Simulation summary

[r2SCAN] AgBiP2Se6 (P312): density = 5.03 g/cm³, energy above competing phases = -16 meV/atom, cohesive energy = 2.95 eV/atom
[r2SCAN] B5NiV3 (Cmcm): density = 5.86 g/cm³, energy above competing phases = 64 meV/atom, cohesive energy = 6.21 eV/atom, states at Fermi level = 0.45 per eV per atom
[r2SCAN] gallium niobate (P2/c): density = 5.91 g/cm³, energy above competing phases = -11 meV/atom, cohesive energy = 6.00 eV/atom
[rev-vdW-DF2] zinc hydride (Cmce): density = 3.85 g/cm³
[r2SCAN+rVV10] calcium hydroxide bromide (P6_3mc): density = 3.35 g/cm³, energy above competing phases = -66 meV/atom, cohesive energy = 4.42 eV/atom
[r2SCAN+rVV10] Ag3O4Rb10 (R-3m): density = 4.50 g/cm³, energy above competing phases = 59 meV/atom, cohesive energy = 2.46 eV/atom, states at Fermi level = 0.14 per eV per atom
[r2SCAN+rVV10] As2AuCuTe2 (P2_1/c): density = 7.70 g/cm³, energy above competing phases = 29 meV/atom, cohesive energy = 3.18 eV/atom
[r2SCAN+rVV10] NaDy2TaO6 (R3): density = 7.88 g/cm³, energy above competing phases = 73 meV/atom